Computed values

formula & space group & case & functional & remark & result \\
\hline
HfPtNiIn & F$\bar{4}$3m, #216 & - & MACE-MPA-0 (machine-learned potential) & - & average volume per atom 17 Å³/atom \\
ZnS$_{2}$C$_{2}$O$_{6}$F$_{6}$ & R$\bar{3}$, #148 & nanosheet, 1 layer & r2SCAN+D3(BJ) & - & cleaving energy 0.1 J m⁻² \\
PtGaGe & F$\bar{4}$3m, #216 & neutral Ga vacancy (V$_{\mathrm{Ga}}$), 24-atom cell, from the pure elements & HSE06 & doubtful: it includes the strain energy of another functional's geometry & formation energy 1.9 eV \\
Nb$_{2}$Pd (100) & Fmmm, #69 & 7.2 Å film & r2SCAN & - & average nearest-neighbor distance 2.729 Å; slab thickness between the outermost nuclei 5.487 Å; minimum interatomic distance 2.724 Å \\
NbRh$_{2}$Al & - & (110)-oriented film, about 8 Å thick, with Ga for the outermost Al & r2SCAN & - & average DOS within approximately ±0.2 eV of the Fermi level 0.843 states/eV per atom \\
CaNiCN & P4/nmm, #129 & - & r2SCAN & - & formation energy from the elements -0.6 eV atom⁻¹ \\
MnPt$_{3}$Ni$_{8}$ & P2/m, #10 & neutral Pt vacancy (V$_{\mathrm{Pt}}$) (next to 12 Ni), 24-atom cell, from the pure elements & PBEsol & - & formation energy 2.3 eV \\
PuRu (110) & Pm$\bar{3}$m, #221 & 7.0 Å film & LDA & doubtful & average DOS within approximately ±0.2 eV of the Fermi level 3.129 states/eV per atom; spin polarisation in the vicinity of the Fermi level 72.81 %; maximum site-projected spin moment 4.803 μB \\